HSE12 predicts that Bi substituting for Co (site 1 of 2) in LiCoSO4F in P-1 (1 in 4) has a calculated widest gap in the density of states around EF of 3.182 eV, a calculated E_LUMO − E_HOMO of 0.130 eV, a total spin magnetic moment of the cell of 8 Bohr magnetons and a maximum local spin moment of 2.728 Bohr magnetons.
r²SCAN-L gives Cd substituting for Pd (5-fold site) in Ba2PtPd3Ga4 in C222 (1 in 9) an average DOS within approximately ±0.4 eV of the Fermi level of 0.519 states/eV per atom.
HSE06 predicts that the PtCu4(110) surface in I4/mmm, no. 139 (3.9 Å film) has an electron work function of 4.95 eV.
HSE06 gives Ag4Cd2Si2SeSTe6 in P1, no. 1 a formation energy from the elements of -0.32 eV/atom.
PBEsol predicts that a neutral germanium vacancy (next to 3 Ge, 5 Mo and 2 Si) in Mo3Ge4Si2 in C2/m, no. 12 (27-atom cell, from the pure elements) has an E_form of 2.35 eV.
rev-vdW-DF2 predicts that Ta2RuCo3Ni2 in Cmmm, no. 65 (remark: doubtful: it includes the strain energy of another functional's geometry) has an alloy formation enthalpy from the Cmmm parent compounds Ta2RuCo5 and Ta2RuNi5 of 1.369 meV/atom.
PBEsol gives the Cs2CuMnCl6(100) surface in I4/mmm, no. 139 (14.4 Å film) an E_vac − E_CBM of 5.33 eV.
HSE06 gives HgZn2SSe2 in P1, no. 1 a V/N of 23.9 Å3/atom.
r2SCAN predicts that VSnS3Se in Ima2, no. 46 has an average DOS within approximately ±0.4 eV of the Fermi level of 0.458 states/eV per atom, a spin polarization near EF of 67.03 % and a maximum local spin moment of 1.260 Bohr magnetons.
r2SCAN gives substitutional selenium on the iodine site (next to 2 Ga, 3 K and 1 Na) in K2NaGaI4 in P2/m, no. 10 (25% Se) (remark: doubtful) a total spin magnetic moment of the cell of 0.200 Bohr magnetons and a maximum local spin moment of 0.067 Bohr magnetons.
r²SCAN+rVV10 predicts that the MoCo3(100) surface in Pmmn, no. 59 (8.0 Å film) (remark: doubtful) has a magnetization M of 0.70 Bohr magnetons per atom.
MS0 gives neutral interstitial gallium in La5Pd2Ga in Fmmm, no. 69 (32-atom cell) an average DOS within approximately ±0.4 eV of the Fermi level of 0.953 states/eV per atom.